crystal, system, functional, remark, mean high-frequency relative permittivity
"La-substituted ZrO2 in the monoclinic P21/c structure (6.25% of cation sites, filled layer by layer in adjacent planes normal to the polar phase's c axis) with charge-balancing vacancies on 1.56% of the O sublattice", "stress-free, Zr30La2O63 cell", GGA-PBEsol, not checked against measurements, 5.26
Mn-substituted polar orthorhombic ZrO2 with Mn on 6.25% of cation sites and 3.12% of the O sites vacant to compensate it, "stress-free, one quasi-random Zr30Mn2O62 cell", r²SCAN, not checked against measurements, 4.98
t-phase HfO2 (P42/nmc) with 6.25% Y (cation-site basis) and 1.56% compensating O vacancies (O-site basis), "clamped to the polar phase's (111) plane at +1% biaxial strain, in its own lowest orientation, one quasi-random Hf30Y2O63 cell", GGA-PBEsol, "not checked against measurements; the tetragonal cell is distorted, and is tetragonal only on average", 5.07
Ba-doped monoclinic ZrO2 (P21/c) with Ba on 6.25% of cation sites and charge-compensating vacancies on 3.12% of O sites, "stress-free, one quasi-random Zr30Ba2O62 cell", HSE06, not checked against measurements, 4.47
"tetragonal (P42/nmc) ZrO2 co-doped with Gd on 6.25% and Si on 3.12% of the cation sites, with compensating vacancies on 1.56% of the O sites", "stress-free, one quasi-random Zr29Gd2SiO63 cell", r²SCAN, not checked against measurements, 4.96
Be-substituted polar orthorhombic Hf0.5Zr0.5O2 with Be on 9.38% of cation sites and 4.69% of the O sites vacant to compensate it, "stress-free, one quasi-random Zr15Hf14Be3O61 cell", r2SCAN+rVV10, not checked against measurements, 4.67
t-phase ZrO2 (P42/nmc) with 6.25% Er (cation-site basis) and 1.56% compensating O vacancies (O-site basis), "clamped to the polar phase's (001) plane at +2% biaxial strain, in its own lowest orientation, one quasi-random Zr30Er2O63 cell", LDA, "not checked against measurements; the tetragonal cell is distorted, and is tetragonal only on average", 5.29
t-phase ZrO2 (P42/nmc) with 6.25% Yb (cation-site basis) and 1.56% compensating O vacancies (O-site basis), "stress-free, one quasi-random Zr30Yb2O63 cell", r2SCAN+rVV10, not checked against measurements, 5.04
undoped tetragonal Hf0.5Zr0.5O2 (P42/nmc) with charge-uncompensated vacancies on 6.25% of O sites, "stress-free, one quasi-random Hf16Zr16O60 cell", LDA, not checked against measurements, 6.79
m-phase ZrO2 (P21/c) containing barium at 6.25% and molybdenum at 6.25% of all cations, "stress-free, one quasi-random Zr28Ba2Mo2O64 cell", LDA, not checked against measurements, 5.57
monoclinic (P21/c) HfO2 with Y on 6.25% of the cation sites and Ta on 6.25% of the cation sites, "stress-free, one quasi-random Hf28Y2Ta2O64 cell", r²SCAN, not checked against measurements, 4.57
monoclinic (P21/c) HfO2 with Sc on 6.25% of the cation sites and W on 3.12% of the cation sites, "stress-free, one quasi-random Hf29Sc2WO64 cell", GGA-PBEsol, not checked against measurements, 5.05
"monoclinic (P21/c) ZrO2 with Ce on 12.5% of the cation sites, with the dopants filling adjacent cation planes in turn, normal to the polar phase's c axis", "stress-free, Zr28Ce4O64 cell", LDA, not checked against measurements, 5.58
"orthorhombic Pca2₁ HfO2 with Zr on 25% of cation sites, the dopants ordered in consecutive neighbouring cation planes perpendicular to the polar phase's b axis", "stress-free, Hf24Zr8O64 cell", LDA, not checked against measurements, 5.25
Hf0.5Zr0.5O2:C (6.25 cat%) in the monoclinic P21/c phase, "stress-free, one quasi-random Hf15Zr15C2O64 cell", LDA, not checked against measurements, 4.95
t-phase HfO2 (P42/nmc) with 6.25% In (cation-site basis) and 1.56% compensating O vacancies (O-site basis), "stress-free, one quasi-random Hf30In2O63 cell", GGA-PBEsol, "not checked against measurements; the tetragonal cell is distorted, and is tetragonal only on average", 5.11